[r2SCAN+rVV10] clean Ru(0001), reaction Ru(EtCp)2 → C14H17Ru* + H* (by C-H scission; Ru(EtCp)2 = bis(ethylcyclopentadienyl)ruthenium) at a full inhibitor layer of butylamine (bound by BuNH2 → C4H10N* + ½ H2; 2.5 per nm²), less one molecule per cell,, 1.57 nm² cell (remark: not checked against measurements; the inhibitors move aside, over an unknown barrier): adsorbed-product state energy with respect to the isolated reactants = -2.84 eV